Computed values

According to PBE, a two-dimensional (2D) nanosheet of VSeTe has an electron affinity (EA) of 5.04 eV.